formula	space group	case	method	remark	result
one additional O atom incorporated in an amorphous Cu$_{50}$Ta$_{50}$ matrix	-	in one cell, at the highest saddle of the easiest endless path, with nearby atoms Ta 1.98, Cu 2.02, Ta 2.06, Ta 2.18, Ta 2.46 Å away	r²SCAN	a learned potential made the glass	atoms-in-molecules (AIM) net charge on the O atom -1.29 e; rough estimate of the partial volume of oxygen 7.9 Å³; maximum host-atom displacement (Cu atom) 0.54 angstrom
H interstitial in an amorphous In-W mixed oxide (In:W = 5:1 by moles of metal)	-	number of atoms: 165, sample index: 2	HSE06 + transition-state theory with r2SCAN prefactors	a learned potential made the glass; the activation energy is too high, to judge by measurements on In-Ga-Zn oxides	log D (base 10, D in cm²/s) at 100 °C with E$_F$ pinned at the CBM and trapping in the -1 charge state -23.5; log D (base 10, D in cm²/s) at 200 °C with E$_F$ pinned at the CBM and trapping in the -1 charge state -18.8; log D (base 10, D in cm²/s) at 300 °C with E$_F$ pinned at the CBM and trapping in the -1 charge state -15.7; log D (base 10, D in cm²/s) at 400 °C with E$_F$ pinned at the CBM and trapping in the -1 charge state -13.5
interfacial N dangling bond backed by two Si and one Ga, with F added, in Si$_3$N$_4$ on the polar faces of Al$_{0.25}$Ga$_{0.75}$N	-	1.1 Å into amorphous Si$_3$N$_4$ from interface 1 (metal-polar Al$_{0.25}$Ga$_{0.75}$N(0001)/Si$_3$N$_4$)	HSE	one site in one model; a lower structure may be missing; the passivant doesn't stay bonded at the defect; the defect moves or rebonds away from this site; this method missed its lab check	(-1/-2) charge transition level above the VBM of Al$_{0.25}$Ga$_{0.75}$N 2.40 eV
short-circuited Rh(111)/Hf$_{0.5}$Zr$_{0.5}$O$_2$(111)/Rh(111) capacitor with the film in the ferroelectric Pca2_1 phase	-	6 cation planes thick, ordered alloy, fcc Rh strained to fit the film, abrupt single-domain model, polarization counted from cubic fluorite, with 1/2 O added and 1/2 H added for each outermost cation at its top interface, polarized toward the top interface, at the interface that the polarization points toward	r2SCAN+rVV10	not checked against measurements	N$_{contacts}$/A for H(film)–Rh(electrode) 6.6 per nm²; d$_{min}$(H_film–Rh_electrode) 1.79 angstrom; average H–Rh contact length (H in the film, Rh in the electrode) 1.81 angstrom; N$_{contacts}$/A for O(film)–Rh(electrode) 13.3 per nm²; d$_{min}$(O_film–Rh_electrode) 2.00 angstrom; average O–Rh contact length (O in the film, Rh in the electrode) 2.11 angstrom
AlN	-	antimony on the nitrogen site, charge -1, spin 1/2, about Cs symmetry, nucleus: N with 4 Al at 1.86 to 1.92 Å, 1.92 Å from the atom with the most spin, mean of 2 alike	HSE	-	¹⁴N principal hyperfine coupling constant (smallest in magnitude) 34.6 MHz; ¹⁴N A-tensor eigenvalue of intermediate magnitude 34.8 MHz; ¹⁴N hyperfine A-tensor eigenvalue with the largest absolute value 41.3 MHz; core spin-polarisation contribution to the ¹⁴N Fermi contact term -1.41 MHz
alpha-Al$_2$O$_3$	-	lanthanum on the aluminum site paired with zirconium on the aluminum site, charge -1, spin 1, about C1 symmetry, nucleus: La with 8 O at 2.16 to 3.06 Å, part of the defect, 2.79 Å from the atom with the most spin	DD-PBE0 on HSE06 geometries	hardly checked against measurements for such a metal; the orbital term is left out, and may be large; the isotropic part lacks core polarization	¹³⁹La isotropic hyperfine coupling constant 41.6 MHz; lanthanum-139 axial hyperfine parameter b (with A∥ = a + 2b) 12.7 MHz
CH$_2$OH adsorbed on (321)-oriented molybdenum after prior adsorption of 2.4 C₅H₅ groups per nm²	-	lateral cell area: 1.67 nm²	rev-vdW-DF2	this method missed its lab check on clean surfaces; the layer has a lower arrangement that the search missed; the clean surface's cell may differ in width	shift in adsorption energy vs. the clean surface (positive if weaker) 0.60 eV
interstitially incorporated H in amorphous In–Ga–Sn–Zn–O (atomic ratio In:Ga:Sn:Zn = 2:1:1:2)	-	+1 charge, hydroxyl H on an O linked to In at 2.20, 2.24, 2.28 Å, next O at 1.48 Å from H	r²SCAN	a learned potential made the glass; this method's wavenumbers just missed their lab check	ν_O-H (harmonic) 2576 cm⁻¹; O-H bond length 1.025 angstrom; net charge on H by Bader partitioning 0.62 e
indium zinc oxide (amorphous, 1 In per 2 Zn)	-	Zn atom (bonded to 5 O; to 6 O without the defect; 2.36 Å from the defect) at an O vacancy holding one H (charge +1; as H on metal; the missing O was bonded to 4 Zn; nearest metals Zn at 1.8 Å, Zn at 1.8 Å, Zn at 2.0 Å, Zn at 2.4 Å and Zn at 3.1 Å)	r²SCAN	such values missed their lab check; a learned potential made the glass	C_Q (e²qQ/h) of ⁶⁷Zn -23.7 MHz; asymmetry parameter η of the electric field gradient tensor 0.69
the gas-phase protolysis SiHI2OCH3 + CH3OH → SiI2(OCH3)2 + H2	-	-	transition-state theory with Eckart tunneling on ωB97M-V//ωB97X-D3(BJ)	this method missed its lab check on rates	log10 of the per-collision reaction probability at 100 °C in the high-pressure limit -20.3; log10 of the per-collision reaction probability at 200 °C in the high-pressure limit -17.4; log10 of the per-collision reaction probability at 300 °C in the high-pressure limit -15.4; log10 of the per-collision reaction probability at 400 °C in the high-pressure limit -13.9
InSb(110) surface without adsorbates	-	reaction H2S(g) → SH* + H* (dissociative adsorption; SH goes to the In atom and H to the Sb atom) at two bonded surface atoms (bare In and bare Sb), lateral cell area of 1.80 nm²	transition-state theory on r2SCAN+rVV10	this method missed its lab check on barriers	decadic logarithm of the rate per available site in 1/s, from the gas phase over the barrier, at 1 Torr and 300 °C -0.3; decadic logarithm of the rate per available site in 1/s, from the gas phase over the barrier, at 1 Torr and 400 °C 0.2; decadic logarithm of the rate per available site in 1/s, from the gas phase over the barrier, at 1 Torr and 500 °C 0.5; log₁₀ of the first-order rate constant for reaction from the adsorbed state, in s⁻¹, at 300 °C 4.3; log₁₀ of the first-order rate constant for reaction from the adsorbed state, in s⁻¹, at 400 °C 5.6; log₁₀ of the first-order rate constant for reaction from the adsorbed state, in s⁻¹, at 500 °C 6.6
4H-SiC(0001), with one H on each top Si atom	-	reaction Si-H* + AlMe3 → Si-AlMe2* + CH4 (ligand exchange on a hydrogen-ended surface), 0.98 nm² cell	HSE06-D3(BJ)//r2SCAN+rVV10 with a ωB97M-V cluster correction	not checked against measurements; on the hexagonally stacked one of this polytype's two terraces	E$_a$ (from the adsorbed state) 1.92 eV; energy of the transition state with respect to the infinitely separated reactants 1.42 eV; back-reaction barrier from the surface-bound products 1.88 eV; overall energy barrier including desorption (largest rise from any state to a subsequent one) 1.92 eV
monoclinic Ga$_2$O$_3$	-	iron on the gallium site paired with the hydrogen interstitial, charge 0, spin 2, on the Ga site with 6 O at a mean 2.00 Å, about C1 symmetry, nucleus: Ga with 4 O at 1.81 to 1.86 Å, 3.38 Å from the atom with the most spin	PBEsol on HSE06 geometries	the isotropic part lacks core polarization	Fermi contact term for ⁶⁹Ga 11.3 MHz; ⁶⁹Ga anisotropic hyperfine parameter b (A∥ = a + 2b) 0.82 MHz
gas-phase ionizing electron–MgH(NiPr$_2$) collision yielding MgH + NiPr$_2$⁺ + 2e (fragment ion rearranged)	-	-	r2SCAN-D4//ωB97X-D3(BJ)	not checked against measurements	E$_{th}$ (thermochemical, 0 K) 7.58 eV
α-cristobalite SiO2(101) with 4.9 single silanols per nm²	-	band of the bend of OH bonded to Si (mixed with the Si-O stretch of OH bonded to Si; 2 modes per cell) at the reacting site after the step O-H* + Si(nPr)Cl3 → O-SiCl3* + C3H8, 1.6 nm² cell	r2SCAN+rVV10	not checked against measurements; the product may have lower forms	IR intensity per cell from the dynamic dipole normal to the surface 180 km/mol
HfZrO4	Pc	F on O's site next to Sc on Hf's site, polar orthorhombic phase, Hf and Zr in alternate (001) planes, charge +1, spin 1/2, on the O site with 2 Hf and 1 Zr at a mean 2.11 Å, about C1 symmetry, nucleus: O with 1 Hf at 2.02 Å, 1 Zr at 2.13 Å and 1 Sc at 2.14 Å, 2.78 Å from the atom with the most spin	r2SCAN on HSE06 geometries	a lower, rearranged state exists; in a test radical the isotropic part was over 25% off the all-electron value	isotropic ¹⁷O hyperfine constant A$_{iso}$ -5.30 MHz; A$_{dip}$(¹⁷O) (A∥ = A$_{iso}$ + 2A_dip) -4.85 MHz